## Ba3CaLa2N4 (Pm), at 3 GPa
r²SCAN results
distance from lanthanum to the furthest atom in its first coordination sphere: 2.661 Å
volumetric change: -8.299 %

## Mg2La3Sn (Cmmm), under uniaxial strain of +2.4% in the [010] direction
r²SCAN results
distance from lanthanum to the furthest atom in its first coordination sphere: 4.014 Å
⟨ε_⊥⟩: -0.685 %

## LaZnHfAs3 (P21/m), under uniaxial strain of +1.2% in the [001] direction
r²SCAN results
distance from lanthanum to the furthest atom in its first coordination sphere: 3.270 Å
⟨ε_⊥⟩: -0.403 %

## lanthanum ferrite (LaFeO3) (Imma), biaxial ε_∥ = +0.8%, (001) plane
r²SCAN results
distance from lanthanum to the furthest atom in its first coordination sphere: 3.215 Å
perpendicular strain ε_⊥ along the (001) normal: -0.526 %

## La4PdPt3Si4 (C2), biaxial ε_∥ = -1%, (001) plane
r²SCAN results
distance from lanthanum to the furthest atom in its first coordination sphere: 3.316 Å
perpendicular strain ε_⊥ along the (001) normal: 1.087 %

## double perovskite La2ZnIrO6, at 7.5 GPa
r²SCAN results
distance from lanthanum to the furthest atom in its first coordination sphere: 2.744 Å
volumetric change: -3.995 %

## LaPt4CuGa2 (C2/m), biaxial ε_∥ = +1.5%, (001) plane
r²SCAN results
distance from lanthanum to the furthest atom in its first coordination sphere: 3.136 Å
perpendicular strain ε_⊥ along the (001) normal: -1.488 %

## Sr2LaTaO6 (C2/m), -3% biaxial strain in the (001) plane
HSE06 results
distance from lanthanum to the furthest atom in its first coordination sphere: 2.383 Å
perpendicular strain ε_⊥ along the (001) normal: 3.026 %

## La2FeAlO6 (C2/m), +1% biaxial strain in the (001) plane
r²SCAN results
distance from lanthanum to the furthest atom in its first coordination sphere: 2.548 Å
perpendicular strain ε_⊥ along the (001) normal: -0.652 %

## La4IrSeS2 (P2/m), under uniaxial strain of +1.2% in the [001] direction
r²SCAN results
distance from lanthanum to the furthest atom in its first coordination sphere: 3.111 Å
⟨ε_⊥⟩: -0.330 %

## LaAlTiO5 (C2/c), biaxial ε_∥ = -3%, (001) plane
HSE06 results
distance from lanthanum to the furthest atom in its first coordination sphere: 2.576 Å
perpendicular strain ε_⊥ along the (001) normal: 1.970 %